NbO (space group No. 221), Ce on the Nb site, 1/12 substitution by TM → N(E) within ~0.4 eV of EF 0.486 states/eV per atom
YbIn3, (111) film, about 8 Å thick, with Ga for the outermost In by r²SCAN (remark: doubtful) → N(E) within ~0.2 eV of EF 0.926 states/eV per atom
MgCu₂SnTe₄ (space group No. 121), Ga on the Sn site, 1/4 substitution by r²SCAN → calculated width of the largest electronic gap close to EF 0.386 eV, calculated energy gap between occupied and unoccupied states 0.000 eV
Hf₂FeCo₆ (space group No. 12) by OFR2 → N(E) within ~0.4 eV of EF 1.200 states/eV per atom, spin polarisation of the electronic states near the Fermi level -53.12 %, largest on-site spin moment 2.255 μ_B
Sc₃RhGa₃Si₂ (space group No. 189), (10-10) facet, 17.0 Å slab by r²SCAN → electron work function 3.57 eV
BaMg₂Au (space group No. 160) by r²SCAN+SOC → N(E) within ~0.2 eV of EF 0.613 states/eV per atom, mean Fermi speed 4.820 10⁵ m/s
CdO (space group No. 59), neutral Cd vacancy (site 1 of 2), Cd-rich limit, 24-atom supercell by GGA-PBEsol → formation energy E_f 5.05 eV
RhCo₂NiAg₂ (space group No. 1) by PET-OMat-S (machine-learned potential) → average volume per atom 13.8 Å³/atom
CaAg₂GeF₈ (space group No. 65), (010) facet, 7.6 Å slab by PET-MAD-S 1.6 (machine-learned potential) → surface energy 0.09 J/m^2
TiMoAl2 (space group Imm2), (010) surface, 10.5 Å film by r²SCAN+D3(BJ)-ATM → surface energy 2.21 J/m^2
Pb₂GeBr₆ (space group No. 162), Sn on the Pb site, 1/6 substitution by HSE → calculated width of the largest electronic gap close to EF 2.921 eV, calculated energy gap between occupied and unoccupied states 2.921 eV
Nb₂RhCo (space group No. 123), (110) facet, 5.9 Å slab by r²SCAN+rVV10 → N(E) within ~0.2 eV of EF 1.180 states/eV per atom
Pd₄AuSn (space group No. 12), (110) facet, 14.2 Å slab by LDA → electron work function 5.01 eV
Au₂Ag₈In (space group No. 12), (001) facet, 6.2 Å slab by HSE (remark: doubtful: it includes the strain energy of another functional's geometry) → surface energy 1.01 J/m^2
NP-LaPdSn, (001) facet, 11.9 Å slab by HSE → N(E) within ~0.2 eV of EF 0.320 states/eV per atom
V₂O₅ (space group No. 2), Re on the vanadium site (5-fold site), 1/8 substitution by DD-PBE0 (remark: doubtful) → calculated width of the largest electronic gap close to EF 1.270 eV; vs experiment: undoped V2O5 (Pmmn): band gap = 2.1 eV
Cu₂SnTe₃ (space group No. 8), Mg on the Sn site, 1/5 substitution by r²SCAN → N(E) within ~0.4 eV of EF 0.294 states/eV per atom
Y2CuAs2 (space group P63/mmc), (11-20) surface, 8.1 Å film by LDA (VWN) (remark: doubtful: it includes the strain energy of another functional's geometry) → surface energy 1.58 J/m^2
WRhPt (space group No. 107) by LDA → N(E) within ~0.2 eV of EF 0.745 states/eV per atom, mean Fermi speed 5.093 10⁵ m/s
Sr₂P (space group No. 227), (001) facet, 6.2 Å slab by GGA-PBEsol → N(E) within ~0.2 eV of EF 0.823 states/eV per atom
Hf₂ZrRhAu₂Al₃ (space group No. 38) by GGA-PBEsol → N(E) within ~0.2 eV of EF 0.495 states/eV per atom, Voigt–Reuss–Hill shear modulus 71.28 GPa, Young's modulus E in the Hill approximation 185.6 GPa, polycrystalline Poisson's ratio ν (Hill average) 0.302, polycrystalline longitudinal sound velocity 4.826 km s⁻¹, transverse sound velocity vt of the polycrystalline aggregate 2.571 km s⁻¹
Sc5Sb4Te (space group I4/m), (001) surface, 5.8 Å film by r²SCAN → mean NN distance 2.913 angstrom, separation of the film's two opposite outermost atomic planes 3.368 angstrom, min. internuclear distance 2.910 angstrom
NiAuIn₄ (space group No. 123), neutral In-on-Au antisite, 24-atom host supercell by r²SCAN → average outward breathing displacement of the defect's nearest neighbours 0.097 angstrom, largest atomic shift in the host crystal 0.098 angstrom
Ba₈Sb₃AsH₄ (space group No. 107) by HSE → average volume per atom 31.2 Å³/atom
ZrTiSnS6, neutral Sn-on-Ti antisite in a sheet, 36-atom cell by HSE → electron affinity (EA) 5.55 eV
Cu2Sn3 (space group P63/mmc), (0001) surface, 18.8 Å film by r²SCAN+rVV10 → N(E) within ~0.2 eV of EF 0.340 states/eV per atom
Sr2ZnAl3 (space group Cm), Ca substituting for Sr (site 2 of 2), 1 in 8 by HSE → ΔE_sub -0.05 eV
Y₂ZrIr₃ (space group No. 194), (10-10) facet, 14.6 Å slab by HSE → N(E) within ~0.2 eV of EF 0.448 states/eV per atom
Mn₂MoWPt₂Ni₂ (space group No. 69) by r²SCAN (remark: doubtful) → net magnetic moment μ 0.27 Bohr magnetons per atom
AlIn₂Se₃ (space group No. 1), 2D form, 2-layer by r²SCAN+D3(BJ) → electron affinity (EA) 3.94 eV
HfNbCS (space group P-6m2), (11-20) surface, 6.6 Å film by PET-OMat-S (machine-learned potential) → surface energy 2.01 J/m^2
Nb₂RuTe₄ (space group No. 12) by GGA-PBEsol (remark: without LO-TO splitting) → ω_max(Γ) 252 1/cm